First-principles data

formula  system  method  remark  result
amorphous HfO2 with 6.7×10¹⁴ OH/cm²  inhibitor layer of (dimethylamino)dimethyl(octyl)silane (bound by SiMe2(nOct)(NMe2) + H* → SiC10H23* + C2H7N), 1.19 nm² of surface per supercell  optB88-vdW//r²SCAN+rVV10  r2SCAN+rVV10 missed its lab check on layers' densities and losses; one patch of a glass that a learned potential made; sensitive to the site; this layer may not form  saturation coverage (until sites run out or further molecules gain over 1.0 eV less than the first) 3.3 molecules per nm²
bare tetragonal W2N(001) in the β-Mo2N structure  inhibitor layer of (dimethylamino)trimethylsilane (bound by SiMe3(NMe2) → SiC5H14N* + ½ H2), 1.46 nm² of surface per supercell  RPBE//r²SCAN+rVV10  r2SCAN+rVV10 missed its lab check on layers' densities and losses; its electronic state is in doubt; the slab has a lower form  saturation coverage (until sites run out or further molecules gain over 1.3 eV less than the first) 2.0 molecules per nm²
Ru(0001) with 1 ML of H in fcc hollow sites  inhibitor layer of butanethiol (bound by BuSH → C4H9S* + ½ H2), 1.57 nm² of surface per supercell  rev-vdW-DF2//r²SCAN+rVV10  r2SCAN+rVV10 missed its lab check on layers' densities and losses; the full layer is unfavourable at 200 °C and 100 Pa; this layer may not form  saturation coverage (until sites run out or further molecules gain over 0.5 eV less than the first) 5.1 molecules per nm²
W(110) with a (2×1) overlayer of 0.5 ML O in threefold hollow sites  inhibitor layer of butanethiol (bound by BuSH → C4H9S* + ½ H2), 1.70 nm² of surface per supercell  RPBE//r²SCAN+rVV10  r2SCAN+rVV10 missed its lab check on layers' densities and losses  saturation coverage (until sites run out or further molecules gain over 1.3 eV less than the first) 4.7 molecules per nm²
bare cubic TaN(100), distorted  inhibitor layer of acetic acid (bound by AcOH → C2H3O2* + ½ H2), 1.54 nm² cell  rev-vdW-DF2//r²SCAN+rVV10  r2SCAN+rVV10 missed its lab check on layers' densities and losses; its electronic state is in doubt; r2SCAN+rVV10's magnetism here may be an artefact  saturation coverage (until sites run out or further molecules gain over 1.3 eV less than the first) 5.2 molecules per nm²
amorphous MoO3 with 4.1 OH per nm² (a model of molybdenum's native oxide)  inhibitor layer of bis(dimethylamino)dimethylsilane (bound by SiMe2(NMe2)2 + H* → SiC4H12N* + C2H7N), 1.46 nm² cell  HSE06-D3(BJ)//r²SCAN+rVV10  r2SCAN+rVV10 missed its lab check on layers' densities and losses; one patch of a glass that a learned potential made; this layer may not form  saturation coverage (until sites run out or further molecules gain over 0.7 eV less than the first) 2.0 molecules per nm²
Mo (110), bare  inhibitor layer of iodoethane (bound by EtI → C2H5* + I*), 1.54 nm² of surface per supercell  RPBE//r²SCAN+rVV10  r2SCAN+rVV10 missed its lab check on layers' densities and losses  saturation coverage (until sites run out or further molecules gain over 1.8 eV less than the first) 2.6 molecules per nm²
bare TiN(100) surface  inhibitor layer of iodoethane (bound by EtI → C2H5* + I*), 1.78 nm² of surface per supercell  rev-vdW-DF2//r²SCAN+rVV10  r2SCAN+rVV10 missed its lab check on layers' densities and losses; its electronic state is in doubt  saturation coverage (until sites run out or further molecules gain over 0.6 eV less than the first) 2.2 molecules per nm²
Cu (100), bare  inhibitor layer of butanethiol (bound by BuSH → C4H9S* + ½ H2), 1.01 nm² of surface per supercell  r²SCAN+rVV10  this method missed its lab check on layers' densities and losses  saturation coverage (until sites run out or further molecules gain over 1.3 eV less than the first) 5.9 molecules per nm²
a-WO3 surface (4.1 OH nm⁻²) representing the native oxide of tungsten  inhibitor layer of trimethoxy(propyl)silane (bound by Si(nPr)(OMe)3 + H* → SiC5H13O2* + CH4O), 1.46 nm² of surface per supercell  optB88-vdW//r²SCAN+rVV10  r2SCAN+rVV10 missed its lab check on layers' densities and losses; one patch of a glass that a learned potential made  saturation coverage (until sites run out or further molecules gain over 0.5 eV less than the first) 2.0 molecules per nm²
Si0.5Ge0.5(100) surface with each dimer's Si bearing OH and its Ge bearing H, on alternate sides of the dimer row  inhibitor layer of aniline (bound by aniline → C6H6N* + H*, opening a bond of the surface), 1.22 nm² of surface per supercell  rev-vdW-DF2//r²SCAN+rVV10  r2SCAN+rVV10 missed its lab check on layers' densities and losses; this layer may not form  saturation coverage (until sites run out or further molecules gain over 0.6 eV less than the first) 3.3 molecules per nm²
amorphous Si3N4 with 4.3×10¹⁴ cm⁻² NH2 and 4.3×10¹⁴ cm⁻² NH  inhibitor layer of octylphosphonic acid (bound by OctPO3H2 + NH2* → PC8H18O3* + NH3), 1.16 nm² of surface per supercell  r²SCAN+rVV10  this method missed its lab check on layers' densities and losses; one patch of a glass that a learned potential made; the slab has a lower form  saturation coverage (until sites run out or further molecules gain over 0.9 eV less than the first) 4.3 molecules per nm²
GaN(0001), with OH on three in four of the top Ga atoms and H2O on the rest  inhibitor layer of butanethiol (bound by BuSH + OH* → C4H9S* + H2O), 1.05 nm² cell  rev-vdW-DF2//r²SCAN+rVV10  r2SCAN+rVV10 missed its lab check on layers' densities and losses; another form might fill its gaps; the slab has a lower form; this layer may not form  saturation coverage (until sites run out or further molecules gain over 0.6 eV less than the first) 2.9 molecules per nm²
wurtzite CoO(0001) with 5.7 bridging OH per nm² (a model of cobalt's native oxide)  inhibitor layer of ethanol (bound by EtOH + OH* → C2H5O* + H2O), 1.40 nm² cell  HSE06-D3(BJ)//r²SCAN+rVV10  r2SCAN+rVV10 missed its lab check on layers' densities and losses  saturation coverage (until sites run out or further molecules gain over 0.9 eV less than the first) 5.7 molecules per nm²